DFT results

Q: What does r2SCAN meta-GGA give for S4 Sn1 Zn2 (No. 82)?
A: The lowest zone-center optical phonon frequency (negative if imaginary) is 94.31 1/cm, the direction-averaged optical dielectric constant is 5.716 and the static refractive index n(0) averaged over directions is 2.391.